DFT results

formula  symmetry  case  method  remark  result
Ge  Fd-3m  W on Ge's site at the 30° Shockley partial, Burgers vector 1/6⟨112⟩, line along ⟨110⟩, glide plane (111), core structure: glide set, with its core atoms paired along the line, one defect per 16.1 Å of line  HSE06 on r²SCAN geometries  the same calculation in r2SCAN missed its lab check in Si; an electronic state is unsure  binding energy to the dislocation (positive if they attract, Fermi level 0.11 eV above the valence band) 0.28 eV; binding energy to the dislocation (positive if they attract, Fermi level 0.61 eV above the valence band) 0.46 eV
rutile GeO2  P42/mnm  Mo on Ge's site, net spin 2 μB at charge 0 and 3 μB at charge -1  HSE06  -  transition level above valence band (0/-1) 3.70 eV; transition level below conduction band (0/-1) 0.07 eV
the aqueous cleavage of the Si-C bond of Si(OH)2F-CH2SiH3 (a cluster model of SiC or SiCO) by water (helped by NH3)  -  3 further explicit waters, etchant at 1 mol/L, associative path  ωB97M-V/C-PCM//B3LYP-D4  this method missed its lab check  Gibbs energy barrier at 25 °C (largest rise from the reactants or any minimum reached first) 130.1 kJ/mol; log10 of the Eyring rate per bond in s⁻¹ (25 °C, 1 mol/L of etchant) -10.0
clean (0001) surface of ruthenium  -  Mo atom (bonded to 8 C, and to 4 Ru of the surface) of intact adsorbed Mo(C6H6)2, 0.99 nm⁻² coverage  RPBE ΔSCF on r²SCAN+rVV10 geometries  not checked against measurements; partly dissociated, with a bond stretched by over 18%; at best metastable, as a reacted form is lower; less sure for a transition metal in a compound  core-level Mo 3d5/2 binding-energy shift (relative to Mo bonded to 12 C in gaseous Mo(C6H6)2, after adding the adsorbate-free surface's work function) 0.35 eV
rock salt MgO  -  Fe-on-Mg substitution, charge 0, spin 2, about C2h symmetry, nucleus: O with 5 Mg at 2.06 to 2.10 Å and 1 Fe at 2.15 Å, 2.15 Å from the atom with the most spin, mean of 4 alike  HSE06  -  principal ¹⁷O hyperfine value (smallest in size) -7.01 MHz; principal ¹⁷O hyperfine value (middle in size) -8.53 MHz; principal ¹⁷O hyperfine value (largest in size) -13.4 MHz; core-polarization part of the isotropic ¹⁷O hyperfine coupling 1.35 MHz
amorphous Ga-Zn oxide (Ga:Zn = 1:5)  -  O atom (bonded to 2 Ga and 1 Zn; 3.49 Å from the defect) at an O vacancy (charge +2; the missing O was bonded to 2 Ga and 1 Zn; nearest metals Ga at 2.1 Å, Zn at 2.6 Å, Zn at 3.0 Å, Ga at 3.3 Å and Zn at 3.4 Å)  LAK on r²SCAN geometries  such values missed their lab check; a learned potential made the glass  quadrupole coupling C_Q of ¹⁷O 4.97 MHz
a-Ga-Zn-O (cation ratio Ga:Zn = 1:1)  -  O atom (bonded to 2 Ga and 1 Zn; 3.10 Å from the defect) at an O vacancy holding one H (charge +1; as H on metal; the missing O was bonded to 1 Ga and 2 Zn; nearest metals Zn at 1.6 Å, Zn at 1.9 Å, Ga at 2.8 Å, Ga at 3.2 Å and Ga at 3.4 Å)  r2SCAN  such values missed their lab check; a learned potential made the glass; includes a lasting rearrangement of the glass; the sign means little, as η is near 1  quadrupole coupling C_Q of ¹⁷O -3.97 MHz; field-gradient asymmetry η 0.97
hydroxylated monoclinic HfO2(-111) surface (2.3 terminal OH/nm², 2.3 bridging OH/nm²)  -  surface O atom (bonded to 3 Hf, and to W of the adsorbate; 1.2 Å below the adsorbate-free surface's top heavy atom) beside reacted W(NtBu)2(NMe2)2 (turned into C12H31N4OW (with OH from the slab, on Hf and O)), 0.57 nm⁻² coverage  r²SCAN on r²SCAN+rVV10 geometries  other products may be lower  Bader charge of O (ground state) -1.35 e; Bader charge of O (with the core hole, counting its charge) -0.83 e